Formula & Case & Method & Remark & ¹⁷O C_Q [MHz] \\
\hline
a-InGaZnO$_4$ at a low density of 5.24 g/cm³ & O atom (bonded to 2 In, 1 Ga and 1 Zn; to 2 In and 2 Zn without the defect; 2.02 Å from the defect) at an O vacancy holding one H (charge +1; as H on metal; the missing O was bonded to 2 In and 1 Ga; nearest metals In at 2.0 Å, Ga at 2.0 Å, In at 2.1 Å, Ga at 3.0 Å and In at 3.5 Å) & LAK on r2SCAN geometries & such values missed their lab check; a learned potential made the glass & 2.51 \\